Simulation summary

r²SCAN gives triclinic YGd$_{3}$K$_{2}$Cl$_{8}$ in #2 an elastic shear modulus of 18 GPa and a tensile modulus of 45 GPa.
r²SCAN predicts that cubic Sn$_{8}$Mn$_{16}$Nb$_{7}$Ta (311) in #216 has a surface formation energy of 1.44 J m-2.
r²SCAN predicts that tetragonal AlPd$_{2}$Li in #139 has an elastic shear modulus of 48 GPa and a tensile modulus of 129 GPa.
r²SCAN+U predicts that CrWO4 in P-421m has a maximum local magnetic moment of 2.49 Bohr magnetons, a μ_0M_s of 0.73 T and an energy advantage of parallel spin alignment over the best alternative arrangement of 6 meV per magnetic atom.
r²SCAN predicts that trigonal Rh$_{3}$La$_{5}$Se$_{2}$ (10$\bar{1}$2) in #164 has a surface formation energy of 0.75 J m-2.
r²SCAN gives CuGaSi2 in P3m1 a calculated density of 4.47 g cm⁻³, a formation energy ΔE$_{cp}$ relative to the most competing phases of 47 meV per atom, a crystal binding energy relative to isolated atoms of 4.03 eV per atom and a Fermi-level density of states of 0.16 per eV per atom.
r²SCAN gives trigonal AgGeAsO$_{6}$ in #149 an E$_{form}$ of -1.06 eV per atom.
PBEsol+DMFT at 600 K with a fixed double counting, paramagnetic predicts that cubic InCo$_{4}$Fe$_{3}$ in #229 (double counting: fixed, bands: pbesol, kelvin: 600) has a band gap of the paramagnetic state from DMFT of 0.0 eV, a largest long-lived local moment along one axis in paramagnetic DMFT of 2.56 Bohr magnetons and a largest equal-time local moment ⟨m_z²⟩^(1/2) from dynamical mean-field theory (DMFT) of 2.77 Bohr magnetons.
r²SCAN+rVV10 predicts that monoclinic TiZn$_{2}$Te$_{4}$ in #6 has a calculated density of 5.76 g cm⁻³, a formation energy ΔE$_{cp}$ relative to the most competing phases of 44 meV per atom, a crystal binding energy relative to isolated atoms of 3.23 eV per atom and a Fermi-level density of states of 0.17 per eV per atom.
r²SCAN+U predicts that orthorhombic ZrNi$_{2}$ZnO$_{5}$ in #63 has a calculated density of 6.06 g cm⁻³ and a formation energy ΔE$_{cp}$ relative to the most competing phases of 267 meV per atom.
PBEsol gives Ca7Ni20H23 in I4/mmm a volume of 9.0 Å³ per atom.
r²SCAN predicts that YFe3Co2 in P6/mmm has a magnetic moment of 1.80 μB per atom.